Calculated properties

r²SCAN+U run on RbV(HPO3)2 [Cmc21] finished: B/G = 1.85, longitudinal sound velocity vL = 5.31 km/s, S-wave velocity VS = 2.97 km/s, Debye-averaged speed of sound = 3.31 km/s, Debye temperature θD = 417 K, κL,min = 1.1 W m-1 K-1
r2SCAN run on C4OZr5 [Immm] (remark: metallic, and in good metals electrons carry most of the heat) finished: B/G = 1.35, longitudinal sound velocity vL = 8.17 km/s, S-wave velocity VS = 4.98 km/s, Debye-averaged speed of sound = 5.50 km/s, Debye temperature θD = 698 K, κL,min = 1.8 W m-1 K-1
r2SCAN run on B3C4Tm4 [P-1] finished: CIELAB lightness L* = 62, a* value = -1, CIE 1976 b* coordinate = 2, C*ab = 2
r2SCAN run on Na3MoO3N [Pmn21] finished: rigidity modulus = 16.8 GPa, elastic modulus = 44.8 GPa, Poisson coefficient = 0.34, volumetric mass density = 3.00 g/cm^3, hydrostatic bulk modulus = 43.3 GPa, AU = 0.43
r2SCAN run on AsSiV6 [Pm-3] finished: average volume per atom = 12.9 Å³ per atom
r²SCAN+rVV10 run on C21H15FO2S [P2_1] finished: me* = 10.00 m_0
r2SCAN run on Ga2NbPd9 [P4/mmm] finished: average Bader volume of Nb = 12.4 Å^3, average Bader volume of Pd = 15.7 Å^3, average Bader volume of Ga = 12.3 Å^3
r2SCAN run on AlCs2F4H [P4/mmm] finished: hole effective mass along the c axis = 2.0 m_0
r2SCAN run on CrMnNbTe4 [Cm] finished: calculated band gap with SOC = 0.00 eV
r²SCAN+U run on BaCl6CsPu [P-31c] finished: total magnetic moment per atom = 0.56 Bohr magnetons per atom
r²SCAN+rVV10 run on Rb2Ac2HfS6 [C2/m] finished: electron occupation of the 3p subshell per sulfur atom = 4.8, S 3p-band center vs. VBM (occupied states) = -1.24 eV
r2SCAN run on Na8P2S [C2/m] finished: minimum sodium–sulfur bond distance d_min = 2.74 angstrom, minimum sodium–phosphorus bond distance d_min = 2.86 angstrom
r2SCAN run on AuGaSb [P-1] finished: E_f = -0.05 eV per atom
r²SCAN+rVV10 shifted to the HSE06 gap run on Cs5KBi2 [P-6m2] finished: ordinary index no at 589 nm (E ⊥ c) = 1.95, refractive index for 589 nm light polarised parallel to the c-axis = 2.75
r2SCAN run on In2Sn5 [R-3m] finished: average Bader volume of In = 25.7 Å^3, average Bader volume of Sn = 27.5 Å^3
r²SCAN+rVV10 run on BiSn [Imm2] finished: average Bader volume of Sn = 28.6 Å^3, average Bader volume of Bi = 32.1 Å^3